Simulation summary

Formula; Space group; System; Functional; Workfunction [eV]
CaMgYZn; P4mm; (110)-oriented surface, slab thickness = 10.1 Å; DFT-HSE06; 3.15
MgRh3In2; P-3m1; (10-10)-oriented surface, slab thickness = 11.6 Å; DFT (LDA); 4.43
CoCu2Al4; -; (100) film, around 12 Å in thickness, indices relative to the ordered structure's axes, outermost Al exchanged for In; HSEsol; 4.04
Y3Pt2Ni; P4/mmm; (101) surface, 13.0 Å film; DFT-PBEsol; 3.63